Mn on the Si site in 4H-SiC (space group P6_3mc) (hexagonal Si site, spin moment 4 μB in charge state -1 and 5 μB in charge state -2) was studied in HISS (remark: such values missed their lab check), where its vertical luminescence energy for conduction-band electron capture, initial defect charge -1 equals 1.09 eV, its vertical optical ionization energy, electron to the conduction band, initial charge state -2 equals 1.82 eV, its photon energy of vertical emission on hole capture at charge -2, if radiative equals 1.86 eV and its vertical absorption energy for exciting a valence band electron to the defect at charge -1 equals 2.59 eV.
A B interstitial defect in m-HfO2 (spin magnetic moments of 1 and 0 μB in charge states -2 and -3, respectively, metastable in charge state -2) was studied in HSE (remark: one charge is never the lowest (negative U); such energies were too low in their lab check), where its vertical luminescence energy for conduction-band electron capture, initial defect charge -2 equals 0.30 eV and its vertical optical ionization energy, electron to the conduction band, initial charge state -3 equals 2.12 eV.
A vacancy on the N sublattice adjacent to Si on the Ga site in wurtzite GaN (spin magnetic moments of 0 and 1 μB in charge states +2 and +1, respectively) was studied in r²SCAN (remark: the pair isn't bound at some charges; such energies were too low in their lab check), where its vertical luminescence energy for conduction-band electron capture, initial defect charge +2 equals 0.07 eV, its vertical optical ionization energy, electron to the conduction band, initial charge state +1 equals 1.29 eV, its photon energy of vertical emission on hole capture at charge +1, if radiative equals 1.07 eV and its vertical absorption energy for exciting a valence band electron to the defect at charge +2 equals 2.30 eV.
Within HISS, Cr on the Si site in beta-Si3N4 (spin magnetic moments of 1 and 2 μB in charge states +1 and 0, respectively) (remark: such values missed their lab check) is found to have a vertical luminescence energy for conduction-band electron capture, initial defect charge +1 of 5.34 eV and a vertical absorption energy for exciting a valence band electron to the defect at charge +1 of 1.29 eV.
Within DD-r²SCAN, a F interstitial defect in InGaZnO4 (indium gallium zinc oxide) (space group P2/m) (no cation disorder, net spin moment per supercell 1 μB in charge state 0 and 0 μB in charge state -1) (remark: such values missed their lab check) is found to have a vertical luminescence energy for conduction-band electron capture, initial defect charge 0 of 0.58 eV, a vertical optical ionization energy, electron to the conduction band, initial charge state -1 of 3.72 eV, a photon energy of vertical emission on hole capture at charge -1, if radiative of 0.36 eV and a vertical absorption energy for exciting a valence band electron to the defect at charge 0 of 3.50 eV.
Pt on Ga's site in β-Ga2O3 (space group C2/m) (on the Ga site with 6 O neighbours at a mean 2.00 Å, net spin 0 μB at charge +1 and 1 μB at charge 0) was studied in r²SCAN (remark: the host also self-traps holes; such energies were too low in their lab check), where its photon energy of vertical emission on hole capture at charge 0, if radiative equals 1.28 eV.
Within HISS, Rh on the Zr site in baddeleyite (ZrO2) (spin magnetic moments of 3 and 2 μB in charge states +2 and +1, respectively) (remark: the same atoms are lower as another defect; such values missed their lab check) is found to have a vertical luminescence energy for conduction-band electron capture, initial defect charge +2 of 4.08 eV.
Substitutional Rh in diamond cubic Si (spin magnetic moments of 0 and 1 μB in charge states +1 and 0, respectively) was studied in r²SCAN (remark: such energies were too low in their lab check), where its vertical luminescence energy for conduction-band electron capture, initial defect charge +1 equals 0.27 eV, its vertical optical ionization energy, electron to the conduction band, initial charge state 0 equals 0.49 eV, its photon energy of vertical emission on hole capture at charge 0, if radiative equals 0.28 eV and its vertical absorption energy for exciting a valence band electron to the defect at charge +1 equals 0.50 eV.
Within r²SCAN, a Ru interstitial defect in alpha-Al2O3 (space group R-3c) (spin magnetic moments of 2 and 1 μB in charge states +4 and +3, respectively) (remark: the same atoms are lower as another defect; it has rearranged away from the named sites; an unsure charge correction; such energies were too low in their lab check) is found to have a vertical luminescence energy for conduction-band electron capture, initial defect charge +4 of 5.68 eV and a vertical absorption energy for exciting a valence band electron to the defect at charge +4 of 1.47 eV.
Within HISS, a H interstitial defect adjacent to As on the Si site in α-quartz SiO2 (spin magnetic moments of 1 and 0 μB in charge states +1 and 0, respectively, metastable in charge state 0) (remark: one charge is never the lowest (negative U); such values missed their lab check) is found to have a vertical luminescence energy for conduction-band electron capture, initial defect charge +1 of 4.17 eV, a vertical optical ionization energy, electron to the conduction band, initial charge state 0 of 7.90 eV, a photon energy of vertical emission on hole capture at charge 0, if radiative of 1.07 eV and a vertical absorption energy for exciting a valence band electron to the defect at charge +1 of 4.80 eV.